* RuTi (space group Pm$\bar{3}$m), niobium diffusion via vacancies, occupying the Ru lattice site, associated with a missing Ru atom: RPBE on r²SCAN geometries (remark: not checked against measurements; a structure wasn't relaxed in its final electronic state) solute-vacancy binding energy (positive if they attract) -0.10 eV
* molybdenum monophosphide (MoP) (space group P$\bar{6}$m2), silicon diffusion via vacancies, occupying the Mo lattice site, associated with a missing Mo atom: RPBE on r²SCAN geometries (remark: not checked against measurements; a structure wasn't relaxed in its final electronic state) solute-vacancy binding energy (positive if they attract) 0.53 eV
* zirconium(IV) carbide (ZrC) (space group Fm$\bar{3}$m), platinum diffusion via vacancies, occupying the Zr lattice site, associated with a missing Zr atom: r²SCAN (remark: not checked against measurements) solute-vacancy binding energy (positive if they attract) 2.41 eV
* dinickel silicide (Ni$_2$Si) (space group Pnma), manganese diffusion via vacancies, Ni sublattice, paired with V_Ni, lattice parameters b < a < c: PBEsol on r²SCAN geometries (remark: not checked against measurements) solute-vacancy binding energy (positive if they attract) 0.19 eV
* dititanium nitride (Ti$_2$N) (space group P4$_2$/mnm), vanadium diffusion via vacancies, occupying the Ti lattice site, associated with a missing Ti atom: PBEsol on r²SCAN geometries (remark: not checked against measurements) solute-vacancy binding energy (positive if they attract) 0.13 eV
* RhAl (space group Pm-3m), Pd migration by the vacancy mechanism, on Al's site, paired with a vacancy of Al: optB86b-vdW on r²SCAN geometries (remark: not checked against measurements; may not be converged with the cell's size) solute-vacancy binding energy (positive if they attract) -0.18 eV
* trimolybdenum silicide (Mo$_3$Si) (space group Pm$\bar{3}$n), iridium diffusion via vacancies, occupying the Mo lattice site, associated with a missing Mo atom: RPBE on r²SCAN geometries (remark: not checked against measurements) solute-vacancy binding energy (positive if they attract) 0.79 eV
* niobium subnitride (Nb$_2$N) (space group P$\bar{3}$1m), palladium diffusion via vacancies, occupying the Nb lattice site, associated with a missing Nb atom: r²SCAN (remark: not checked against measurements) solute-vacancy binding energy (positive if they attract) 0.23 eV
* zirconium disilicide (ZrSi$_2$) (space group Cmcm), antimony diffusion via vacancies, substitutional on the Si site, bound to V_Si, lattice parameters c < a < b: r²SCAN (remark: not checked against measurements) solute-vacancy binding energy (positive if they attract) 0.21 eV
* dipalladium silicide (Pd$_2$Si) (space group P$\bar{6}$2m), gold diffusion via vacancies, occupying the Pd lattice site, associated with a missing Pd atom: RPBE on r²SCAN geometries (remark: not checked against measurements) solute-vacancy binding energy (positive if they attract) 0.05 eV
* tantalum heminitride (Ta$_2$N) (space group P$\bar{3}$1m), hafnium diffusion via vacancies, occupying the Ta lattice site, associated with a missing Ta atom: RPBE on r²SCAN geometries (remark: not checked against measurements) solute-vacancy binding energy (positive if they attract) 0.03 eV
* vanadium(III) nitride (VN) (space group P$\bar{6}$m2), indium diffusion via vacancies, occupying the V lattice site, associated with a missing V atom: RPBE on r²SCAN geometries (remark: not checked against measurements; a structure wasn't relaxed in its final electronic state) solute-vacancy binding energy (positive if they attract) 0.69 eV
* vanadium aluminium carbide (V$_2$AlC) (space group P6$_3$/mmc), bismuth diffusion via vacancies, occupying the Al lattice site, associated with a missing Al atom: optB86b-vdW on r²SCAN geometries (remark: not checked against measurements; may not be converged with the cell's size) solute-vacancy binding energy (positive if they attract) 0.62 eV
* platinum dialuminide (PtAl$_2$) (space group Fm$\bar{3}$m), rhenium diffusion via vacancies, occupying the Al lattice site, associated with a missing Al atom: optB86b-vdW on r²SCAN geometries (remark: not checked against measurements; a structure wasn't relaxed in its final electronic state) solute-vacancy binding energy (positive if they attract) 0.44 eV
* NbC (space group Fm-3m), Ga migration by the vacancy mechanism, on Nb's site, paired with a vacancy of Nb: r²SCAN (remark: not checked against measurements) solute-vacancy binding energy (positive if they attract) 0.01 eV
* ruthenium monoaluminide (RuAl) (space group Pm$\bar{3}$m), bismuth diffusion via vacancies, occupying the Ru lattice site, associated with a missing Ru atom: RPBE on r²SCAN geometries (remark: not checked against measurements; may not be converged with the cell's size) solute-vacancy binding energy (positive if they attract) 0.29 eV
* hafnium(III) nitride (HfN) (space group Fm$\bar{3}$m), beryllium diffusion via vacancies, occupying the N lattice site, associated with a missing N atom: r²SCAN (remark: not checked against measurements) solute-vacancy binding energy (positive if they attract) 0.18 eV